## Ca2YW2O8(AsO4) (#88)
r2SCAN results
modulus of rigidity (G): 42.9 GPa
tensile modulus: 114 GPa
Poisson ratio (ν): 0.33
theoretical density: 5.94 g/cm³
B: 110 GPa
A^U: 0.80
lab value: density 5.95 g/cm³ (paraniite-(Y), single crystal, calculated from X-ray cell)

## Ta2NiPt9 (P4/mmm)
r2SCAN results
modulus of rigidity (G): 103 GPa
tensile modulus: 274 GPa
Poisson ratio (ν): 0.32
theoretical density: 19.7 g/cm³
B: 258 GPa
A^U: 0.47

## Sr2Ni3IrSn4 (#115)
r2SCAN results
modulus of rigidity (G): 35.1 GPa
tensile modulus: 92.8 GPa
Poisson ratio (ν): 0.32
theoretical density: 8.04 g/cm³
B: 87.5 GPa
A^U: 0.18

## Y3IrTe2 (#71)
r²SCAN+rVV10 results
modulus of rigidity (G): 32.9 GPa
tensile modulus: 85.4 GPa
Poisson ratio (ν): 0.30
theoretical density: 7.20 g/cm³
B: 69.7 GPa
A^U: 0.88

## Sc3Pt4Zn (#123)
r2SCAN results
modulus of rigidity (G): 53.1 GPa
tensile modulus: 143 GPa
Poisson ratio (ν): 0.35
theoretical density: 12.1 g/cm³
B: 159 GPa
A^U: 0.78

## SrMg3Sn2 (C2/m)
r2SCAN results
modulus of rigidity (G): 21.8 GPa
tensile modulus: 55.2 GPa
Poisson ratio (ν): 0.27
theoretical density: 4.01 g/cm³
B: 39.2 GPa
A^U: 0.48

## La5InAl4 (P4/mmm)
r2SCAN results
modulus of rigidity (G): 28.8 GPa
tensile modulus: 72.9 GPa
Poisson ratio (ν): 0.26
theoretical density: 5.37 g/cm³
B: 51.2 GPa
A^U: 2.6

## HfTiAgAu (#99)
r2SCAN results
modulus of rigidity (G): 59.6 GPa
tensile modulus: 156 GPa
Poisson ratio (ν): 0.31
theoretical density: 12.1 g/cm³
B: 133 GPa
A^U: 1.1